Computed values

At the SevenNet-l3i5 (machine-learned potential) level, RbCuSe [F$\bar{4}$3m] shows a lowest optical phonon at the zone centre (negative if imaginary) of -61.55 cm⁻¹.
According to PET-MAD-S 1.6 (machine-learned potential), ZrTi$_{2}$MoN$_{4}$ [R3m] has a lowest optical phonon at the zone centre (negative if imaginary) of 93.25 cm⁻¹.
At the PET-OMat-S (machine-learned potential) level, ZnSiN$_{2}$ [P3m1] (+0.75% biaxial strain in the (0001) plane) shows a lowest optical phonon at the zone centre (negative if imaginary) of 178.7 cm⁻¹.
At the GGA-PBEsol level, BaSrF4 [P4/nmm] (+0.5% biaxial strain in the (001) plane) shows a lowest optical phonon at the zone centre (negative if imaginary) of 63.65 cm⁻¹, a mean electronic relative permittivity of 2.352, a long-wavelength refractive index (mean over directions) of 1.534 and a birefringence (extraordinary less ordinary index) of -0.001.